Calculated properties

formula	symmetry	system	functional	result	experiment
AgCrZrSe4	No. 10	Co_Cr, 1 in 4	DFT (PBE)	lattice constant a 6.380 Å; lattice constant b 3.741 Å; lattice constant c 6.876 Å; mean distance from the doped site to its 6 nearest neighbours 2.490 Å; change in volume per atom -0.577 %	-
ordered PbS0.8Te0.2	No. 12	-	DFT (PBE)	lattice constant a 7.489 Å; lattice constant b 4.324 Å; lattice constant c 17.84 Å	-
Mg3FeB8	No. 65	-	DFT (PBE)	lattice constant a 6.747 Å; lattice constant b 10.50 Å; lattice constant c 3.029 Å	-
BiRuO3	No. 161	Sn_Bi, 1 in 6	DFT (PBE)	lattice constant a 5.782 Å; lattice constant c 12.64 Å; mean distance from the doped site to its 6 nearest neighbours 2.325 Å; change in volume per atom -1.221 %	-
Ag3Sb	No. 59	Si_Sb, under +2% of biaxial strain in the (010) plane, 12.5% Si	DFT (PBEsol)	lattice constant a 4.893 Å; lattice constant b 5.734 Å; lattice constant c 5.356 Å; mean distance from the doped site to its 12 nearest neighbours 2.904 Å; change in volume per atom -0.980 %	-
Mg3CdZn2O6	No. 156	F_O (site 4 of 6), 1 in 18	DFT (PBE)	lattice constant a 3.349 Å; lattice constant c 16.34 Å; mean distance from the doped site to its 4 nearest neighbours 2.294 Å; change in volume per atom 1.755 %	-
ordered Ga0.5Al0.5P	No. 156	N_P (site 4 of 6), 1 in 18	DFT (LDA)	lattice constant a 3.782 Å; lattice constant c 18.72 Å; mean distance from the doped site to its 4 nearest neighbours 2.020 Å; change in volume per atom -2.899 %	-
CuAu-I ordered InGaAs2	P-4m2	-	DFT (PBEsol)	lattice constant a 4.145 Å; lattice constant c 5.911 Å; density 5.467 g/cm³; mean distance to the nearest neighbour 2.513 Å; mean distance from As to its 4 nearest neighbours 2.547 Å	-
Fe2Co2Ni	No. 12	-	DFT (PBE)	lattice constant a 8.289 Å; lattice constant b 2.493 Å; lattice constant c 6.153 Å; density 8.496 g/cm³; mean distance to the nearest neighbour 2.469 Å; β of the conventional cell 117.6 °	-
ordered Si0.5Ge0.125Sn0.375	No. 3	As_Sn (next to 2 Si and 2 Sn), 16.7% As	DFT (PBEsol)	lattice constant a 5.812 Å; lattice constant b 5.817 Å; lattice constant c 5.845 Å; mean distance from the doped site to its 4 nearest neighbours 2.598 Å; change in volume per atom -2.335 %	-
PdNiSn2	No. 31	-	DFT (PBEsol)	lattice constant a 3.859 Å; lattice constant b 6.033 Å; lattice constant c 6.080 Å; density 9.442 g/cm³; mean distance to the nearest neighbour 2.587 Å; shortest distance between two atoms 2.586 Å	-
ZrTiSiGe	No. 6	-	DFT (PBEsol)	lattice constant a 5.199 Å; lattice constant b 3.724 Å; lattice constant c 13.61 Å	-
PbFCl-type GdOBr	No. 129	Cl_Br, 1 in 8	DFT (PBE)	lattice constant a 3.893 Å; lattice constant c 9.141 Å; mean distance from the doped site to its 18 nearest neighbours 3.799 Å; change in volume per atom -0.313 %	-
Li2ZnSi3	No. 8	-	DFT (PBE)	lattice constant a 7.053 Å; lattice constant b 4.072 Å; lattice constant c 6.572 Å	-
CdZn3S2Te2	Cmm2	As substituting for Te, 12.5% As	DFT (r2SCAN)	lattice constant a 8.077 Å; lattice constant b 8.348 Å; lattice constant c 5.896 Å; mean distance from the doped site to its 4 nearest neighbours 2.445 Å; change in volume per atom -1.685 %	-
CaZrO3	No. 156	Hf_Zr, under +2% of biaxial strain in the (0001) plane (on the ordered crystal's own axes), 1 in 6	DFT (LDA)	lattice constant a 3.596 Å; lattice constant c 5.459 Å; change in volume per atom -0.147 %	-
rocksalt NaH	-	-	DFT (r2SCAN)	lattice constant a 4.786 Å	a = 4.879 Å (fcc)
ordered Cd0.5Hg0.5S	No. 156	-	DFT (PBE)	lattice constant a 4.219 Å; lattice constant c 6.866 Å; density 5.916 g/cm³; mean distance to the nearest neighbour 2.576 Å; shortest distance between two atoms 2.569 Å	-
Ga3Al3PAs5	P3m1	Si substituting for As (site 5 of 5), 1 in 20	DFT (LDA)	lattice constant a 3.954 Å; lattice constant c 19.38 Å; mean distance from the doped site to its 4 nearest neighbours 2.368 Å; change in volume per atom -0.127 %	-
ScTaC2	No. 166	W_Ta, 1 in 7	DFT (PBEsol)	lattice constant a 3.162 Å; lattice constant c 15.76 Å; mean distance from the doped site to its 6 nearest neighbours 2.179 Å; change in volume per atom -0.764 %	-
GaAl2P2As	No. 156	Pb_Al (next to 3 As and 1 P), 1 in 8	DFT (PBEsol)	lattice constant a 3.942 Å; lattice constant c 9.688 Å; mean distance from the doped site to its 4 nearest neighbours 2.667 Å; change in volume per atom 2.801 %	-
SnGe2N4	No. 74	-	DFT (PBEsol)	lattice constant a 6.010 Å; lattice constant b 6.050 Å; lattice constant c 8.504 Å; density 6.873 g/cm³; mean distance to the nearest neighbour 1.961 Å; mean distance from Sn to its 6 nearest neighbours 2.131 Å	-
Zn3Al2S6	No. 146	Cl_S (site 3 of 4), 1 in 18	DFT (r2SCAN)	lattice constant a 6.592 Å; lattice constant c 18.47 Å; mean distance from the doped site to its 3 nearest neighbours 2.410 Å; change in volume per atom 1.844 %	-
Hf2Zr2CN3	No. 160	Bi_Zr (next to 3 C and 3 N), 1 in 8	DFT (PBEsol)	lattice constant a 3.243 Å; lattice constant c 31.79 Å; mean distance from the doped site to its 6 nearest neighbours 2.432 Å; change in volume per atom 2.127 %	-